DFT results

| formula | symmetry | functional | ΔEf [eV atom⁻¹] |
|---|---|---|---|
| BeRbS3Sc | No. 63 | r2SCAN | -1.75 |
| FeNbPtRu | No. 47 | r2SCAN | -0.37 |
| Ba2In6Ir | No. 164 | r2SCAN | -0.45 |
| CuH3O7STb | No. 62 | r²SCAN+U | -1.86 |